| compound | symmetry | functional | result |
|---|---|---|---|
| CaTi2F10 | C2 | r2SCAN | atomic volume 15.7 Å3/atom |
| Ti4IrBi2 | I4/mcm | r2SCAN | abs(CQ) for Bi 235 MHz; maximum bismuth nuclear quadrupole resonance (NQR) frequency 38.6 MHz |